Simulation summary

rev-vdW-DF2 run on germanium diiodide (space group P6_3mc), keeping the GeAt2 lattice finished: reciprocal of the direction-averaged inverse hole effective mass = 1.673 m0
GLLB-SC run on cadmium diphosphide (space group Pna2_1) finished: reciprocal of the direction-averaged inverse hole effective mass = 0.591 m0
PBEsol run on Cs4RuO4 (space group C2/m) (remark: doubtful: the gap is so narrow that the bands may be inverted) finished: reciprocal of the direction-averaged inverse hole effective mass = 3.520 m0
r2SCAN run on silver(III) oxide (space group Fdd2), biaxially strained by +2% in the (100) plane (remark: doubtful) finished: reciprocal of the direction-averaged inverse hole effective mass = 3.143 m0
GLLB-SC run on Sr2CaB2Se6 (space group C2/m) finished: reciprocal of the direction-averaged inverse hole effective mass = 0.685 m0
r2SCAN run on Mg5TeSe4 (space group Immm), +1% biaxial strain in the (100) plane finished: reciprocal of the direction-averaged inverse hole effective mass = 0.444 m0, E(ε) − E(0) = 1.779 meV atom⁻¹, mean in-plane stress (negative in compression) = 1.330 GPa
PBEsol run on CuAg3Cd2Ge2S2Te6 (space group P1), at 4 GPa (remark: doubtful: this method may have relaxed the cell to another structure than the given one) finished: reciprocal of the direction-averaged inverse hole effective mass = 0.232 m0
TASK run on ordered Ga0.2Al0.8P0.8As0.2 (space group I-4) finished: reciprocal of the direction-averaged inverse hole effective mass = 0.347 m0
PBEsol run on BaAg2HfTeS2Se (space group P1) (remark: doubtful) finished: reciprocal of the direction-averaged inverse hole effective mass = 0.658 m0
PBEsol run on YSc2In2N5 (space group C2/c) (remark: doubtful) finished: reciprocal of the direction-averaged inverse hole effective mass = 0.864 m0
r2SCAN+D3(BJ) run on C22H8S6 (space group P-1), at 0.5 GPa finished: reciprocal of the direction-averaged inverse hole effective mass = 4.013 m0
r2SCAN+rVV10 run on C4HN5 (space group P2_1/c), (010)-plane biaxial strain: +2.4%, cell clamped out of plane (remark: doubtful) finished: reciprocal of the direction-averaged inverse hole effective mass = 6.595 m0
rev-vdW-DF2+SOC run on MgZrRhIn (space group F-43m) finished: reciprocal of the direction-averaged inverse hole effective mass = 0.780 m0
MS2 run on 9R-zinc sulfide (space group R3m) finished: reciprocal of the direction-averaged inverse hole effective mass = 0.430 m0; vs experimental value: ZnS (wurtzite, P63mc): hole mass 0.6 m_e
r2SCAN run on Rb2LiAlH6 (space group Fm-3m) finished: reciprocal of the direction-averaged inverse hole effective mass = 0.723 m0, G_H = 19.47 GPa, E_VRH = 48.08 GPa, isotropic Poisson ratio (VRH) = 0.234, longitudinal acoustic velocity (polycrystalline average) = 4.589 km/s
HSE06+D3(BJ) run on C6H2B2F2Se4 (space group P-1) (remark: doubtful) finished: reciprocal of the direction-averaged inverse hole effective mass = 1.983 m0
PBEsol run on GaAlP2 (space group C2/m) finished: reciprocal of the direction-averaged inverse hole effective mass = 0.309 m0, G_H = 47.19 GPa, E_VRH = 117.8 GPa, isotropic Poisson ratio (VRH) = 0.248, Vickers hardness predicted by an empirical model = 7.126 GPa
PBEsol run on W3Se2Te4 (space group P3m1), +1.6% uniaxial deformation along [1-100] finished: reciprocal of the direction-averaged inverse hole effective mass = 0.625 m0
r2SCAN run on Li3SO4F (space group P-43m) (remark: doubtful) finished: reciprocal of the direction-averaged inverse hole effective mass = 4.392 m0
rVV10 run on C23H12F3NO6Te4 (space group P-1) finished: reciprocal of the direction-averaged inverse hole effective mass = 1.812 m0, G_H = 4.06 GPa, E_VRH = 10.92 GPa, isotropic Poisson ratio (VRH) = 0.345
r2SCAN run on C3H6MoN2O6 (space group P2_1/m), at 4.5 GPa (remark: doubtful) finished: reciprocal of the direction-averaged inverse hole effective mass = 2.621 m0
TASK run on HfPtS4 (space group P1) (remark: doubtful) finished: reciprocal of the direction-averaged inverse hole effective mass = 1.462 m0
SCAN run on ordered NaSbTe0.5Se1.5 (space group P1) (remark: doubtful) finished: reciprocal of the direction-averaged inverse hole effective mass = 0.437 m0
MGGAC run on PbMgSn2SeS3 (space group Cm), keeping the PbCdSn2SeS3 lattice finished: reciprocal of the direction-averaged inverse hole effective mass = 0.216 m0